- InAgF4 in P2_1/c: r2SCAN silver phonon band centre 77 cm^-1, indium phonon band centre 177 cm^-1, fluorine phonon band centre 268 cm^-1
- Cs3PuO4(OH)2·3H2O in C2/c: r2SCAN cesium phonon band centre 61 cm^-1, plutonium phonon band centre 155 cm^-1, oxygen phonon band centre 356 cm^-1, hydrogen phonon band centre 1662 cm^-1
- VBSe3 in R-3: r²SCAN+rVV10 vanadium phonon band centre 193 cm^-1, boron phonon band centre 563 cm^-1, selenium phonon band centre 158 cm^-1
- Cu2S in P4_32_12: r2SCAN copper phonon band centre 123 cm^-1, sulfur phonon band centre 260 cm^-1
- Sc5Ge4 in Pnma: r2SCAN scandium phonon band centre 195 cm^-1, germanium phonon band centre 154 cm^-1
- Be2Si2AsP3 in C2: r2SCAN beryllium phonon band centre 505 cm^-1, silicon phonon band centre 365 cm^-1, arsenic phonon band centre 192 cm^-1, phosphorus phonon band centre 320 cm^-1
- C8H10N4O2 in P2_1/c: r²SCAN+rVV10 carbon phonon band centre 891 cm^-1, hydrogen phonon band centre 1707 cm^-1, oxygen phonon band centre 450 cm^-1, nitrogen phonon band centre 667 cm^-1
- CuGdO2 in R-3m: r2SCAN gadolinium phonon band centre 129 cm^-1, copper phonon band centre 160 cm^-1, oxygen phonon band centre 423 cm^-1
- Al8Cr4Tb in I4/mmm: r2SCAN terbium phonon band centre 101 cm^-1, chromium phonon band centre 218 cm^-1, aluminum phonon band centre 261 cm^-1
- TiNa4O4 in P-1: r2SCAN sodium phonon band centre 205 cm^-1, titanium phonon band centre 383 cm^-1, oxygen phonon band centre 389 cm^-1
- InMnAgTe3 in Cm: r²SCAN+rVV10 silver phonon band centre 79 cm^-1, manganese phonon band centre 155 cm^-1, indium phonon band centre 114 cm^-1, tellurium phonon band centre 105 cm^-1
- GaS in R-3m: r²SCAN+rVV10 gallium phonon band centre 177 cm^-1, sulfur phonon band centre 268 cm^-1
- Sn2ZnCdAs4 in I-4: r²SCAN+rVV10 cadmium phonon band centre 104 cm^-1, zinc phonon band centre 142 cm^-1, tin phonon band centre 135 cm^-1, arsenic phonon band centre 171 cm^-1
- WY2O6 in P2_12_12_1: r2SCAN yttrium phonon band centre 183 cm^-1, tungsten phonon band centre 192 cm^-1, oxygen phonon band centre 445 cm^-1
- ReCoBa2O6 in Fm-3m: r²SCAN+U barium phonon band centre 108 cm^-1, cobalt phonon band centre 180 cm^-1, rhenium phonon band centre 197 cm^-1, oxygen phonon band centre 376 cm^-1
- Lu2Si2O7 in P4_32_12: r2SCAN lutetium phonon band centre 140 cm^-1, silicon phonon band centre 587 cm^-1, oxygen phonon band centre 500 cm^-1